## ordered AlP<sub>0.5</sub>Sb<sub>0.5</sub> (Pmc2<sub>1</sub>, no. 26), +0.5% isotropic strain within the (001) plane
r2SCAN results
first-shell Al bond distance (max.): 2.673 angstrom
strain perpendicular to the (001) plane: -0.219 %